First-principles data

amorphous InGaO_x (In/Ga = 1/2), Ga atom (bonded to 6 O; 3.71 Å from the defect) at an O vacancy holding two H (charge +2; as one H on metal and a hydroxyl; the missing O was bonded to 2 In and 1 Ga; nearest metals Ga at 1.9 Å, In at 2.7 Å, Ga at 3.0 Å, Ga at 3.2 Å and In at 3.4 Å) by LAK on r2SCAN geometries (remark: such values missed their lab check; a learned potential made the glass) → ⁷¹Ga NMR quadrupolar coupling parameter C_Q 16.5 MHz
restructured amorphous Si3N4 surface with F and NH, at a HF coverage of 1.7 nm⁻², A = 1.16 nm² per surface cell by r2SCAN+rVV10 (remark: a rebuilt layer, which a real surface needn't reach; one patch of a glass that a learned potential made) → Q_Bader (mean, before modification) of surface N that ends up bonded to 1 added H -2.20 e, Q_Bader (mean, after modification) of surface N bonded to 1 added H -1.79 e, initial mean bond distance to back-bonded Si neighbours, intact bonds, for surface N that takes up 1 added H 1.746 Å, final mean length of surviving N–Si back bonds at surface N coordinated by 1 added H 1.713 Å